At the DD-r²SCANH with spin-orbit coupling level, Ag$_{3}$SbO$_{4}$ in #91 shows a calculated electronic band gap of 1.36 eV. In experiments on CuNbO3 (phase not stated), the band gap is 2.0 eV (approximate). According to HSE06, CuNbO3 in Cmcm has a calculated electronic band gap of 1.31 eV. According to r²SCAN, Sr$_{4}$(CN$_{2}$)N$_{2}$ in #62 has a calculated electronic band gap of 1.53 eV. According to HSE06, Sr$_{14}$Sn$_{3}$As$_{12}$ in #146 has a calculated electronic band gap of 1.48 eV. According to GW (G0W0 from r²SCAN), TlSO3F in Pnma (start: r²SCAN) has a calculated electronic band gap of 7.98 eV. At the DD-r²SCANH with spin-orbit coupling level, CsBiSiS$_{4}$ in #14 shows a calculated electronic band gap of 3.27 eV. At the HSE06 level, zinc fluorozirconate in #148 shows a calculated electronic band gap of 8.54 eV. At the HSE06 level, HoY$_{3}$O$_{6}$ in #206 (remark: 4f levels left out) shows a calculated electronic band gap of 5.60 eV. In experiments on Cd2Ta2O7 (Fd-3m), the band gap is 3.35 eV. At the HSE06 level, cadmium pyrotantalate in #227 shows a calculated electronic band gap of 3.66 eV. According to HSE06, Tl$_{2}$P$_{2}$S$_{6}$ in #71 has a calculated electronic band gap of 2.74 eV. According to r²SCAN+U, CaMg$_{24}$Zn$_{3}$Ni$_{4}$O$_{32}$ in #139 has a calculated electronic band gap of 3.58 eV. At the HSE06 with spin-orbit coupling level, BiSbSi$_{2}$Te$_{6}$ in #146 shows a calculated electronic band gap of 0.48 eV.